Q: What does HSE06 hybrid DFT give for W$_{4}$Ru$_{5}$Ag (C2/m) (at the lattice parameters of Nb$_{4}$Ru$_{5}$Ag)?
A: The DOS near E$_{F}$ (about ±0.2 eV) is 0.473 states/eV per atom.

Q: What does PET-OMat-S+D3(BJ) (machine-learned potential) give for NaBaZnSb (F-43m) (at the lattice parameters of NaBaHgSb)?
A: The polycrystalline longitudinal elastic wave velocity v$_{l}$ is 2.881 km s⁻¹, the transverse elastic wave velocity in the polycrystal is 1.525 km s⁻¹ and the Debye temperature Θ$_{D}$ from the average sound velocity is 160.6 K.

Q: What does HISS give for MgCd$_{2}$Y$_{3}$Au$_{2}$Ag (Amm2) (ordered, space group Amm2, 67% unlike pairs)?
A: The DOS near E$_{F}$ (about ±0.4 eV) is 0.532 states/eV per atom.

Q: What does PET-OMat-S (machine-learned potential) give for Cd$_{2}$Mg$_{4}$S$_{5}$Se (P3m1)?
A: The volume per atom is 24.7 Å³/atom.

Q: What does DFT (PBEsol) give for MoCr$_{2}$AlC$_{2}$ (P6$_{3}$/mmc)?
A: The elastic constant C$_{13}$ is 128.3 GPa, the elastic constant C$_{33}$ is 366.4 GPa, the elastic constant C$_{44}$ is 108.4 GPa, the maximum atom-resolved spin moment is 0.669 Bohr magnetons, the Poisson's ratio (Voigt–Reuss–Hill average) is 0.252 and the polycrystalline longitudinal elastic wave velocity v$_{l}$ is 7.526 km s⁻¹.

Task: estimate the M06-SX result for ordered SnZrSe$_{3.5}$Te$_{0.5}$ (Pm).
Answer: computed E$_{gap}$ 0.00 eV

Q: What does PET-OMAD-S (machine-learned potential) give for ordered Cd$_{0.6}$Mg$_{0.4}$Te (R3m) (+1.6% (0001) biaxial strain)?
A: The volume per atom is 34.5 Å³/atom.

Task: estimate the r2SCAN+D3(BJ) result for C$_{2}$CuN$_{2}$Se$_{2}$ (P2$_{1}$/c) (at the lattice parameters of C$_{2}$HgN$_{2}$Se$_{2}$).
Answer: average nearest-neighbor distance 1.520 Å and average nearest-neighbor distance at the 4-coordinate Cu site 2.542 Å